trigonal Ba3Mn2WO9 [P-3m1] was studied in r²SCAN+U, where its mean Bader charge (Ba) equals 1.59 e, its mean Bader charge (Mn) equals 1.79 e, its mean Bader charge (W) equals 3.14 e and its mean Bader charge (O) equals -1.28 e. monoclinic NiRh3Zn6 [P2_1/m] was studied in DFT-r2SCAN, where its mean Bader charge (Ni) equals -0.22 e, its mean Bader charge (Rh) equals -0.57 e and its mean Bader charge (Zn) equals 0.32 e. Within DFT-r2SCAN, hexagonal LaAgSn [P6_3/mmc] is found to have a mean Bader charge (La) of 1.54 e, a mean Bader charge (Ag) of -0.63 e and a mean Bader charge (Sn) of -0.91 e. Within DFT-r2SCAN, LiEuB3S6 [Cc] is found to have a mean Bader charge (Li) of 0.90 e, a mean Bader charge (Eu) of 1.56 e, a mean Bader charge (B) of 1.78 e and a mean Bader charge (S) of -1.30 e. Within r²SCAN+rVV10, cubic Sr6Sn2ON [Fm-3m] is found to have a mean Bader charge (Sr) of 1.34 e, a mean Bader charge (Sn) of -2.22 e, a mean Bader charge (O) of -1.56 e and a mean Bader charge (N) of -2.02 e. tetragonal Sc4Mg3Pd [P4/mmm] was studied in DFT-r2SCAN, where its mean Bader charge (Sc) equals 1.08 e, its mean Bader charge (Mg) equals -0.64 e and its mean Bader charge (Pd) equals -2.40 e. trigonal NiCu [P-3m1] was studied in DFT-r2SCAN, where its mean Bader charge (Ni) equals -0.01 e and its mean Bader charge (Cu) equals 0.01 e. Within DFT-r2SCAN, tetragonal LaCuSi3 [I4mm] is found to have a mean Bader charge (La) of 1.52 e, a mean Bader charge (Cu) of -0.44 e and a mean Bader charge (Si) of -0.36 e.